Calculated properties

* Cu3Au-type Pt3Sc(111): RPBE (remark: on (111), C next to Pt, O to Pt and Sc) DFT-RPBE CO2 dissociation barrier relative to the adsorbed molecule 0.89 eV, dissociative adsorption barrier of gas-phase CO2 (RPBE) 0.694 eV, dissociative chemisorption energy of CO2 with fragments on neighbouring sites at the RPBE level 0.19 eV, transition-state energy ETS for dissociative adsorption of CO2 with the RPBE functional 0.69 eV
* K2O4Te (I4/mmm), no spin: r2SCAN meta-GGA ΔHf -1.54 eV per atom
* Cu2GaInTe4 (I-4): r2SCAN meta-GGA ΔHf -0.35 eV per atom
* Pb3TlY2 (Cmmm): r2SCAN meta-GGA bulk modulus K 56 GPa
* FeTaTe2 (P2_1/c): r2SCAN+rVV10 (remark: the magnetic order is undecided) net magnetization 0.50 μB/atom
* Cu16FeO32Y7 (C2): r2SCAN+U bulk modulus K 168 GPa
* Sc10C3Bi4 (I4/mmm): r2SCAN meta-GGA bulk modulus K 87 GPa
* ordered MgTe0.8S0.2 (I-4m2): the study of doping limits (r2SCAN+rVV10, against HSE06's band edges) n-type pinning energy below the CBM -0.31 eV, p-type pinning energy relative to the VBM 0.33 eV
* AuMgZn2 (Fm-3m): r2SCAN meta-GGA V/N 15.7 Å3/atom
* Zr4CoBi2 (I4/mcm): r2SCAN meta-GGA minimum site-exchange energy of two unlike atoms 2.20 eV
* Ni4Os3 (I4/mmm): r2SCAN meta-GGA ΔHf 0.17 eV per atom
* In2S4Te (P4_2/mcm): r2SCAN meta-GGA computed Eg 1.70 eV
* KLiO5Si2 (P2_1): HSE06 hybrid DFT computed minimum direct band gap 6.72 eV
* Sc3AsTe2 (C2/m): r2SCAN meta-GGA r²SCAN adsorption energy of H 0.04 eV, r²SCAN adsorption energy of Cl -2.12 eV, hydrogen adsorption energy minus chlorine adsorption energy with the r2SCAN meta-GGA functional 2.16 eV
* In4P4SZn (R3m): DD-r2SCANH with spin-orbit coupling difference between the lowest direct and fundamental band gaps (E_dir − Eg) in DD-r2SCANH 0.00 eV
* Hf3N4Na (P6_3/mmc): r2SCAN meta-GGA ΔHf -1.70 eV per atom